Simulation summary

transition-state theory on r2SCAN+rVV10 (no better than guessing on published processes) gives the initial uptake of HfCl4 after the inhibitor aniline (100 Pa; a layer with a one-molecule gap in each cell wherever it stays) on disordered RuO2 layer on Ru(0001), with 3.8 OH per nm² (a model of ruthenium's native oxide) versus amorphous SiO2 with 4.1 OH per nm² (precursor partial pressure 10 Pa) (remark: this method missed its lab check on sticking probabilities; first steps on ideal surfaces, not a film's selectivity; one patch of a glass that a learned potential made; the slab has a lower form; this approach missed its lab check on selectivity; uptake on oxidised Ru may be too high) a log10 of the uptake rate on oxidised Ru over that on SiO$_{2}$ at 250 °C of 0.0 and a log10 of the uptake rate on oxidised Ru over that on SiO$_{2}$ at 350 °C of 0.0.